Simulation summary

HSE06 run on beta-stannous sulfide finished: calculated smallest direct gap = 1.147 eV [measured: SnS (α, orthorhombic): smallest direct gap 1.3 eV]
LAK run on MoTiCaO₆ (P312), -1% [0001] uniaxial strain finished: calculated smallest direct gap = 3.227 eV
HSE06 run on beta-trigermanium tetranitride finished: calculated smallest direct gap = 3.460 eV
HSE06+D3(BJ) run on VTaO₅ (Pm), at the lattice parameters of TaNbO₅ finished: calculated smallest direct gap = 1.836 eV